1. Al<sub>9</sub>Ir<sub>2</sub>Ca [P6/mmm]: r2SCAN+D3(BJ)-ATM formation energy from the elements -0.5 eV per atom
2. Cu<sub>3</sub>Ag<sub>2</sub>Co<sub>3</sub> [P3m1]: PBEsol formation energy from the elements 0.2 eV per atom
3. In<sub>6</sub>NiCuPd<sub>4</sub> [I4/mmm]: PBEsol formation energy from the elements -0.4 eV per atom
4. distrontium stannate (Sr<sub>2</sub>SnO<sub>4</sub>) [P4<sub>2</sub>/ncm]: r2SCAN formation energy from the elements -2.7 eV per atom
5. Be3HgTe2S2 [Cmm2]: MACE-MPA-0 (machine-learned potential) formation energy from the elements -0.4 eV per atom
6. Ag<sub>5</sub>Sc<sub>4</sub>Mg [P4/mmm]: r2SCAN formation energy from the elements -0.3 eV per atom
7. Zn<sub>3</sub>Ir<sub>2</sub>Ca<sub>3</sub> [Cmcm]: PBEsol formation energy from the elements -0.3 eV per atom
8. Ru<sub>2</sub>Ti<sub>3</sub> [P4/mmm]: r2SCAN+rVV10 formation energy from the elements -0.7 eV per atom
9. sodium tetrathioarsenate (Na<sub>3</sub>AsS<sub>4</sub>) [Pmn2<sub>1</sub>]: TPSS (remark: doubtful: it includes the strain energy of another functional's geometry) formation energy from the elements -0.8 eV per atom
10. La<sub>5</sub>Ca [P4/mmm]: r2SCAN formation energy from the elements 0.0 eV per atom
11. TiPt2Cu [I4/mmm]: TM (remark: doubtful: it includes the strain energy of another functional's geometry) formation energy from the elements -0.7 eV per atom
12. Al<sub>3</sub>ZnBa [I-4m2]: HSE06 (remark: doubtful: it includes the strain energy of another functional's geometry) formation energy from the elements -0.3 eV per atom